Calculated properties

| Compound | System | Method | Remark | Back bonds broken per computational cell |
|---|---|---|---|---|
| rearranged OH-terminated amorphous SiO2 after adsorption of 5.5 HCl/nm² | 1.45 nm² cell | r2SCAN+rVV10 | a rebuilt layer, which a real surface needn't reach; one patch of a glass that a learned potential made | 3 |
| F/Al(110) with 4.4 F atoms nm⁻² adsorbed on the originally clean surface | 0.90 nm² cell | r2SCAN+rVV10 | a rebuilt layer, which a real surface needn't reach | 7 |
| HCl/a-Al2O3 (coverage 2.7 nm⁻², clean starting surface) | 1.11 nm² cell | r2SCAN+rVV10 | a rebuilt layer, which a real surface needn't reach; one patch of a glass that a learned potential made | 1 |
| GaN(10-10) slab, initially bare, with F surface coverage of 12.2 atoms per square nanometre | 0.99 nm² cell | r2SCAN+rVV10 | a rebuilt layer, which a real surface needn't reach | 18 |
| AlN(10-10) slab, initially bare, with H surface coverage of 4.3 atoms per square nanometre | 0.93 nm² cell | r2SCAN+rVV10 | - | 0.0 |
| rearranged form of bare monoclinic HfO2(001), after replacing 0.9 O per nm² by S | 1.05 nm² cell | r2SCAN+rVV10 | - | 0.0 |
| Si(100) slab with HBr uptake of 1.7 molecules per square nanometre, built from the bare p(2×2) surface with buckled dimers | 1.18 nm² cell | r2SCAN+rVV10 | - | 0.0 |
| Br/Cu(110) with 2.8 Br atoms nm⁻² adsorbed on the originally clean surface | 0.72 nm² cell | r2SCAN+rVV10 | - | 0.0 |